Simulation summary

At the r²SCAN with the gap of HSE06, with independent particles level, pyrochlore Lu2Ru2O7 shows a film extinction coefficient at 193 nm of 0.86, a real part of the film's complex refractive index at 193 nm of 2.32 and a thickness giving an optical density (OD) of 3 at a wavelength of 193 nm of 121 nm.

According to r²SCAN+rVV10 with the gap of HSE06, with independent particles, Ga3AlSb4 in No. 215 has a film extinction coefficient at 193 nm of 2.58 and a real part of the film's complex refractive index at 193 nm of 0.95.

At the r²SCAN+rVV10, with independent particles level, Ca2Co4Ge3P in P4mm shows a film extinction coefficient at 193 nm of 1.64 and a real part of the film's complex refractive index at 193 nm of 1.87.

At the r²SCAN, with independent particles level, Au4Cd10As in No. 160 shows a film extinction coefficient at 193 nm of 1.32 and a real part of the film's complex refractive index at 193 nm of 0.78.

At the r²SCAN, with independent particles level, SrNiIn4 in No. 63 shows a film extinction coefficient at 193 nm of 1.89 and a real part of the film's complex refractive index at 193 nm of 0.75.

According to r²SCAN+rVV10, with independent particles, FeCo3Al2 in No. 164 has a film extinction coefficient at 193 nm of 1.90 and a real part of the film's complex refractive index at 193 nm of 2.06.

According to r²SCAN+rVV10, with independent particles, V8O in No. 136 has a film extinction coefficient at 193 nm of 2.39 and a real part of the film's complex refractive index at 193 nm of 0.83.

At the r²SCAN, with independent particles level, GdIrGa5 in No. 123 shows a film extinction coefficient at 193 nm of 2.10, a real part of the film's complex refractive index at 193 nm of 1.37 and a thickness giving an optical density (OD) of 3 at a wavelength of 193 nm of 52 nm.